HSE06+D3(BJ) gives triclinic C4H20B4I2N2O6 (P-1) (under 3 GPa pressure) (remark: doubtful) a hole mass (harmonic mean over directions) of 7.995 m_e.
SevenNet-0 (machine-learned potential) predicts that monoclinic AgAuBr5 (C2/m) (remark: without LO-TO splitting) has a highest zone-center phonon frequency of 239 cm-1.
optPBE-vdW predicts that monoclinic AgMgSe4Zn2 (C2) has a density of states within about 0.4 eV of the Fermi level of 0.573 states/eV per atom.
mBJ gives α-O (C2/m) (at 3 GPa) a largest spin moment on one atom of 0.886 μB.
optPBE-vdW predicts that tetragonal Cu6NiZn (P4/mmm) (under biaxial strain of +1.5% in the (001) plane, other dimensions fixed) has a density of states within about 0.2 eV of the Fermi level of 0.375 states/eV per atom, an energy relative to the unstrained cell of 4.120 meV/atom and a mean in-plane stress, positive in tension of 3.786 GPa.
DFT (LDA) predicts that Co2AgAl (P4/mmm) has a density of states within about 0.2 eV of the Fermi level of 1.236 states/eV per atom, a mean Fermi velocity of 1.816 10⁵ m/s, a spin polarisation near the Fermi level of -80.16 % and a largest spin moment on one atom of 1.126 μB.
hybrid DFT (HSE06) predicts that tetragonal MnNb2Pt9 (P4/mmm) has a net magnetic moment of 0.4 μB/atom.
hybrid DFT (HSE06) predicts that orthorhombic Fe3Ni7PdPt (Pmmm) has a net magnetic moment of 1.4 μB/atom.
HSE06+BSE gives hexagonal B2Br3I3 (P-6) (under 3 GPa pressure) a binding energy of the lowest direct exciton of 0.980 eV.
In the lab, O4Pb3 (red lead, P42/mbc) shows a band gap of 2.14 eV. HSE12s predicts that monoclinic O4Pb3 (P21/c) has a calculated band gap of 2.8 eV.
DFT (r2SCAN) gives AuCu4Mg3Zn (Fmm2) a lattice constant a of 3.752 Å, a lattice constant b of 12.03 Å, a lattice constant c of 11.72 Å, a density of 7.400 g/cm³ and a mean distance to the nearest neighbour of 2.613 Å.
r2SCAN+SOC gives NbTaInC (P-3m1) a formation energy of -0.5 eV/atom.